DFT results

We ran G0W0 with spin-orbit coupling on CsLiHg2S3 (Pmm2) and found that its calculated band gap is 2.07 eV.
We ran r2SCAN+U on V2MnO5 (#15) and found that its formation energy is -2.32 eV per atom.